compound  symmetry  system  functional  remark  principal component of A(¹⁷O) with the smallest absolute value [MHz]  ¹⁷O principal hyperfine coupling constant (middle by magnitude) [MHz]  ¹⁷O A-tensor eigenvalue of largest magnitude [MHz]  core contribution to the ¹⁷O Fermi contact term [MHz]
tetragonal germania  -  nitrogen–silicon complex (N_{O}–Si_{Ge}), charge 0, spin 1/2, about C2v symmetry, nucleus: O with 3 Ge at 1.87 to 1.92 Å, 2.72 Å from the atom with the most spin, mean of 4 alike  HSE  -  -2.90  -3.14  -12.1  2.04
α-aluminum oxide  R-3c, #167  carbon–carbon complex (C_{Al}–C_{Al}), charge +3, spin 1/2, about C1 symmetry, nucleus: O with 3 Al at 1.89 to 1.99 Å, with the most spin  HSE  -  67.6  68.0  -296  102
monoclinic hafnia  -  tin–titanium complex (Sn_{Hf}–Ti_{Hf}), charge +1, spin 1/2, about C1 symmetry, nucleus: O with 1 Sn at 2.03 Å and 2 Hf at 2.07 to 2.18 Å, 2.8 Å from the atom with the most spin  HSE  -  0.88  1.19  -13.1  3.70
monoclinic zirconium dioxide  -  yttrium–hydrogen complex (Y_{Zr}–H_{i}), charge -1, spin 1/2, about C1 symmetry, nucleus: O with 4 Zr at 2.15 to 2.29 Å, 2.15 Å from the atom with the most spin  HSE  this charge is never the stable one  6.19  8.60  -12.1  3.12
A-lanthana  -  strontium–yttrium complex (Sr_{La}–Y_{La}), charge 0, spin 1/2, about C1 symmetry, nucleus: O with 1 Y at 2.42 Å, 1 O at 2.49 Å, 3 La at 2.66 to 2.93 Å and 1 Sr at 2.72 Å, with the most spin  HSE  a lower, rearranged state exists  41.0  42.0  -228  78.5
monoclinic gallium(III) oxide  -  indium–lithium complex (In_{Ga}–Li_{Ga}), charge -1, spin 1/2, on the Ga site with 4 O at a mean 1.84 Å and the Ga site with 6 O at a mean 2.00 Å, about C1 symmetry, nucleus: O with 2 Ga at 1.78 to 1.84 Å and 1 Li at 1.83 Å, 2.77 Å from the atom with the most spin  HSE  -  -0.24  -0.30  -24.6  6.66
rutile titania  P42/mnm, #136  platinum on the titanium site (Pt_{Ti}), charge -1, spin 1/2, about D2h symmetry, nucleus: O with 2 Ti at 1.91 to 1.95 Å and 1 Pt at 2.02 Å, 2.02 Å from the atom with the most spin, mean of 4 alike  HSE  -  -12.4  -13.0  -15.7  0.05
MgO  Fm-3m  N on O's site next to a vacancy of Mg, charge 0, spin 1/2, about Cs symmetry, nucleus: O with 5 Mg at 1.99 to 2.06 Å, 2.99 Å from the atom with the most spin  HSE  this charge is never the stable one  -4.48  -4.51  -16.1  2.97
zircon (ZrSiO4)  -  aluminum–fluorine complex (Al_{Si}–F_{O}), charge -1, spin 1/2, about Cs symmetry, nucleus: O with 1 Si at 1.62 Å and 2 Zr at 2.15 to 2.34 Å, 2.34 Å from the atom with the most spin  HSE  -  0.23  2.05  2.15  -0.07
cassiterite (stannic oxide)  -  fluorine–zinc complex (F_{O}–Zn_{Sn}), charge 0, spin 1/2, about Cs symmetry, nucleus: O with 2 Sn at 2.14 to 2.16 Å and 1 Zn at 2.30 Å, with the most spin  HSE  -  81.2  83.5  -318  115
tetragonal STO  -  technetium on the titanium site (Tc_{Ti}), charge 0, spin 3/2, about C1 symmetry, nucleus: O with 2 Ti at 1.88 to 2.04 Å and 2 Sr at 2.66 to 2.70 Å, 4.4 Å from the atom with the most spin  HSE  some of the distortion may be the host's own  0.15  0.16  -0.97  0.20
ordered Hf0.5Zr0.5O2  Pc, #7  silicon–hydrogen complex (Si_{Hf}–H_{i}), polar orthorhombic phase, Hf and Zr in alternate (001) planes, charge 0, spin 1/2, about C1 symmetry, nucleus: O with 1 Si at 1.66 Å and 2 Zr at 2.10 to 2.28 Å, 1.66 Å from the atom with the most spin  HSE  this charge is never the stable one  -30.4  -30.9  -58.0  6.63
zinc(II) oxide (ZnO)  -  silver–vacancy complex (Ag_{Zn}–V_{O}), charge +2, spin 1/2, about Cs symmetry, nucleus: O with 4 Zn at 1.96 to 1.97 Å, 5.19 Å from the atom with the most spin  HSE  -  -0.18  -0.19  -6.08  1.62
alpha-quartz SiO2  P3221  Ge on Si's site next to Mg on Si's site, charge -1, spin 1/2, about C1 symmetry, nucleus: O with 1 Si at 1.61 Å and 1 Ge at 1.74 Å, 2.86 Å from the atom with the most spin  HSE  HSE06, which gave the structure, may spread the hole too far  4.25  4.36  -8.82  3.48
Si2N2O  Cmc21  Al on Si's site next to P on Si's site, charge +1, spin 1/2, about C1 symmetry, nucleus: O with 2 Si at 1.62 Å, 2.68 Å from the atom with the most spin  HSE  -  0.19  0.28  -15.6  4.12
cubic yttria  Ia-3, #206  copper on the yttrium site (Cu_{Y}), charge +2, spin 1, on the Y site with 6 O at a mean 2.28 Å, about C1 symmetry, nucleus: O with 4 Y at 2.24 to 2.33 Å, 2.8 Å from the atom with the most spin  HSE  a lower, rearranged state exists  1.02  1.37  -8.72  2.72